Task: estimate the DFT-r2SCAN result for the N-O pair (N off-centre on a vacant Ni site and O off-centre on a vacant Ni site) in NiSi (space group Pnma) (MnP type structure, 96-site supercell, 4.03 Å apart, on lattice sites 2.69 Å apart, sharing no host neighbours, N beside 3 Si and 1 Ni, O beside 3 Si).
Answer: closest O-Si contact 1.73 angstrom and distance of the oxygen atom from its nominal lattice position 1.16 angstrom